Calculated properties

crystal, symmetry, functional, remark, top optical phonon [cm⁻¹]
SrSi6, Cmcm, r2SCAN meta-GGA, without LO-TO splitting, 433
Bi1 Ga1 O6 Se1, P-31c, r2SCAN meta-GGA, without LO-TO splitting, 711
La1 N2 O1 Ta1, P2_1/c, r2SCAN meta-GGA, without LO-TO splitting, 943
AgC4N3, Ima2, r2SCAN+rVV10, without LO-TO splitting, 2299
CuRhS2, R-3m, r2SCAN meta-GGA, has imaginary modes; without LO-TO splitting, 434
Ag1 Ge1 O6 Te1, C2/c, r2SCAN meta-GGA, without LO-TO splitting, 715
Br1 O1 V1, Pmmn, r2SCAN+U+rVV10, without LO-TO splitting, 595
cubic KClO4, F-43m, r2SCAN meta-GGA, has imaginary modes; without LO-TO splitting, 1105
C12H24INaO6, R-3, r2SCAN+rVV10, without LO-TO splitting, 3118
F6 Li2 Sn1, P4_2/mnm, r2SCAN meta-GGA, without LO-TO splitting, 616
Rb2SrV4O12, P4/nbm, r2SCAN meta-GGA, without LO-TO splitting, 1002
Ag1 Al2 Au1 Te4, I-42m, r2SCAN+rVV10, without LO-TO splitting, 339
Cu1 O6 P2, C2/c, r2SCAN meta-GGA, has imaginary modes; without LO-TO splitting, 1254
Co2 Mn1 Se4, Fd-3m, r2SCAN meta-GGA, without LO-TO splitting, 284
Ba1 S4 Sc2, Pnma, r2SCAN meta-GGA, without LO-TO splitting, 369
Mo1 O3 Y1, Pnma, r2SCAN+U, without LO-TO splitting, 676